- tetragonal VAu [P4/mmm]: r2SCAN meta-GGA calculated band gap E_g 0.0 eV
- tetragonal WZnGa2 [I-4m2]: DFT (PBEsol) mass per unit volume 11.15 g/cc, avg. NN distance r_NN 2.599 Å, unit-cell parameter a 3.676 Å, unit-cell parameter c 8.568 Å, mean distance between the gallium site and the 12 closest atoms 2.748 Å